formula & space group & case & functional & remark & result & observed \\
\hline
monoclinic HfO2 & - & substitutional Cu on the Hf site (CuHf), charge-state-specific ground-state geometry & DD-r2SCAN & not checked against measurements & transition level above valence band (-2/-3) 5.05 eV; pressure coefficient of the transition level's height above the valence band (-2/-3) 40 meV/GPa; pressure coefficient of the transition level's depth below the conduction band (-2/-3) -32 meV/GPa & - \\
tetragonal perovskite BaTiO3 & - & substitutional Zr on the Ba site (ZrBa) & DD-RSH-CAM & the perfect host is probably unstable at 0 K; less sure for a partly filled d or f shell & transition level above valence band (+2/+1) 3.58 eV; transition level below conduction band (+2/+1) 0.78 eV & - \\
polar orthorhombic ZrO2 & - & substitutional Ir on the Zr site (IrZr) & DD-RSH-CAM & spin-orbit coupling matters here, and is left out; less sure for a partly filled d or f shell & transition level above valence band (-1/-3) 4.55 eV; transition level below conduction band (-1/-3) 1.91 eV & - \\
Zn_Sn defect in a free-standing 1T-SnS2 monolayer & - & - & dielectric-dependent range-separated hybrid r2SCAN & the same atoms are lower as another defect; one charge is never the lowest in HSE06 (negative U); an unsure charge correction; such values missed their lab check & transition level above valence band (+2/+1) 1.20 eV; transition level below conduction band (+2/+1) 2.38 eV; transition level relative to the vacuum level (+2/+1) -6.83 eV & - \\
cubic diamond (C) & - & substitutional Au (AuC) & HSE06 & spin-orbit coupling matters here, and is left out; less sure for a partly filled d or f shell; the host's gap may be too narrow & transition level above valence band (+2/+1) 0.59 eV; transition level below conduction band (+2/+1) 4.70 eV; transition level above valence band (+1/0) 1.67 eV; transition level below conduction band (+1/0) 3.62 eV; transition level above valence band (0/-1) 3.49 eV; transition level below conduction band (0/-1) 1.81 eV & - \\
4H-SiC & - & complex of a Si vacancy and substitutional N on the C site (VSi–NC), charge-state-specific ground-state geometry & HSE06 & not checked against measurements & transition level above valence band (-1/-2) 2.33 eV; pressure coefficient of the transition level's height above the valence band (-1/-2) 6 meV/GPa; pressure coefficient of the transition level's depth below the conduction band (-1/-2) -4 meV/GPa & - \\
Ti atom at an interstitial site inside a suspended 1T-PtSe2 monolayer & - & - & rev-vdW-DF2 & such values missed their lab check & transition level above valence band (0/-1) 1.53 eV; transition level below conduction band (0/-1) -0.22 eV; transition level relative to the vacuum level (0/-1) -4.33 eV & - \\
O interstitial in amorphous Ga-Zn-O (Ga:Zn = 2:1) & - & at a site where it rests at charge 0 as a peroxide ion, with O bonded to Ga at 1.89 Å, Zn at 2.10 Å, and O bonded to Ga at 1.95 Å, Zn at 2.16 Å, Zn at 2.22 Å & r2SCAN & a learned potential made the glass; not checked against measurements, and a related check on crystals missed; one site in one model; includes a lasting rearrangement of the glass & transition level above valence band (0/-2) 0.57 eV & - \\
1T-HfS2 & P-3m1 & H interstitial (H(i)) & HSE06 & - & transition level above valence band (+1/-1) 1.62 eV; transition level below conduction band (+1/-1) 0.22 eV & - \\
alpha-Al2O3 & - & substitutional Pt on the Al site (PtAl) & r2SCAN with HSE06 band edges & spin-orbit coupling matters here, and is left out; less sure for a partly filled d or f shell; the carriers may be the host's own; a charge may not be stable; the host's gap may be too narrow & transition level above valence band (+2/+1) 0.56 eV; transition level below conduction band (+2/+1) 7.55 eV & - \\
trigonal YOF & - & Ti interstitial (Ti(i)) & DD-RSH-CAM & a lower state may be missing; less sure for a partly filled d or f shell; the host's gap may be too wide; this method missed its lab check & transition level above valence band (+1/0) 7.17 eV; transition level below conduction band (+1/0) 1.36 eV & - \\
C_S in free-standing monolayer 2H-WS2 under 4% biaxial tensile strain & - & - & dielectric-dependent range-separated hybrid r2SCAN & such values missed their lab check & transition level above valence band (0/-1) 1.46 eV; transition level below conduction band (0/-1) 0.45 eV; transition level relative to the vacuum level (0/-1) -4.71 eV & - \\
Mn_W defect in a free-standing 2H-WSe2 monolayer & - & - & r2SCAN+rVV10+SOC & such values missed their lab check & transition level above valence band (+1/0) 0.12 eV; transition level below conduction band (+1/0) 1.30 eV; transition level relative to the vacuum level (+1/0) -4.97 eV; transition level above valence band (0/-1) 0.98 eV; transition level below conduction band (0/-1) 0.43 eV; transition level relative to the vacuum level (0/-1) -4.11 eV & - \\
Ge-I & - & substitutional Hg (HgGe), N↑ − N↓ equivalent to 2 μB at q = 0 and 1 μB at q = -1 & r2SCAN & the spin is unsure; less sure for a partly filled level; depends on the cell's size; this method missed its lab check & transition level above valence band (0/-1) 0.11 eV; transition level below conduction band (0/-1) 0.34 eV & Ge (Fd-3m): defect level above the valence band 0.1 eV (for Hg, acceptor, approximate activation energy), defect level above the valence band 0.092 eV (for Hg, acceptor) \\
β-Si3N4 & - & Rh interstitial (Rh(i)), N↑ − N↓ equivalent to 0 μB at q = -1 and 1 μB at q = -2 & r2SCAN & one charge is never the lowest (negative U); this method missed its lab check & transition level above valence band (-1/-2) 4.75 eV; transition level below conduction band (-1/-2) 0.24 eV & - \\
c-Si & - & Mo interstitial (Mo(i)), N↑ − N↓ equivalent to 1 μB at q = +1 and 0 μB at q = 0 & HSE06 & - & transition level above valence band (+1/0) 0.30 eV; transition level below conduction band (+1/0) 0.84 eV & Si (Fd-3m): defect level above the valence band 0.28 eV (for Mo, donor, interstitial, activation energy), defect level above the valence band 0.28 eV (single crystal, for Mo, single donor, interstitial Mo, average of several groups' results) \\